{"compound": "bare Mo(110)", "system": "B atom (in B2H5; bonded to 3 H and B, and to 3 Mo of the surface) of the adsorbed product of the step B2H6 → H* + B2H5* (B2H6 dissociates at its B-H bond), coverage 0.89 per nm²", "method": "r2SCAN+rVV10", "remark": "the product may have lower forms", "d_min(B–H) [Å]": 1.28, "longest B-H bond distance [Å]": 1.35, "B-B bond distance [Å]": 1.78, "d_min(B_ads–Mo_surf) [Å]": 2.29, "longest B–Mo bond length to the surface [Å]": 2.59, "vertical distance above the highest heavy atom of the adsorbate-free surface [Å]": 1.8}